Simulation summary

SiH2I adsorbed on Ni/Si-terminated NiSi(111) precovered with 1.9 (EtCp) per nm² (slab area 1.54 × 10⁻¹⁴ cm² per cell) was studied in optB88-vdW//rev-vdW-DF2 (remark: the same calculation in rev-vdW-DF2 missed its lab check on clean surfaces; the clean surface's cell may differ in width), where its change in adsorption energy from the clean surface (positive if weaker) equals -0.09 eV.

Within r2SCAN+rVV10, Mg3 adsorbed on single-layer 1T-PtSe2 (most stable 3D or vertical isomer) is found to have a shortest Mg-Mg distance within the cluster of 2.91 Å, a shortest distance to a surface Se atom of 2.64 Å, a net Hirshfeld spin moment on the cluster of 0.0 μB and an adhesion energy against the free cluster frozen in this shape (positive if bound) of 2.91 eV.

Within HSE06-D3(BJ)//r2SCAN+rVV10, the reaction O-H* + InMe2(dmp) → O-InMe(dmp)* + CH4 (first ligand exchange; dmp = 3-dimethylaminopropyl) on hydroxylated α-Al2O3(0001) (15.3 bridging OH nm⁻²) (simulation box cross-sectional area: 1.37 nm2) (remark: not checked against measurements; a bond of the adsorbed molecule has already changed) is found to have an adsorption energy before reaction (negative if bound) of -1.24 eV.

Within ωB97X-D3(BJ), the metathesis reaction AlF3 + BBr3 → AlBrF2 + BBr2F in the gas phase is found to have a transition-state entropy at 298 K and 1 bar (relative to the separated reactants, singlet path, step 2 of 2) of -161.1 J/(mol K) and a zero-point contribution to the transition-state enthalpy (relative to the separated reactants, singlet path, step 2 of 2) of 2.3 kJ/mol.